Crystal; Space group; System; Functional; Result
ZnAlON; R3m; temperature: 300, grain: 20, mass of: Al, mass: 69.7; Boltzmann equation in PET-MAD, on a structure that the potential relaxed and DFT didn't, with Al's mass set to 69.7; "mean lattice thermal conductivity at 300 K by the Boltzmann equation in a learned potential, with one element's mass changed 66.79 W/(m K); lattice thermal conductivity in its best direction at 300 K by the Boltzmann equation in a learned potential, with one element's mass changed 69.53 W/(m K); lattice thermal conductivity in its worst direction at 300 K by the Boltzmann equation in a learned potential, with one element's mass changed 61.33 W/(m K); ratio of the best direction's lattice thermal conductivity to the worst's at 300 K by the Boltzmann equation in a learned potential, with one element's mass changed 1.13; mean lattice thermal conductivity with one isotope of each element at 300 K by the Boltzmann equation in a learned potential, with one element's mass changed 71.72 W/(m K); mean width of the phonons, as a share of their frequency, at 300 K by the Boltzmann equation in a learned potential, with one element's mass changed 0.70 %"
Ba-Pt-Cu compound BaPt2Cu; #166; (0001) facet; r2SCAN; surface energy 0.80 J/m2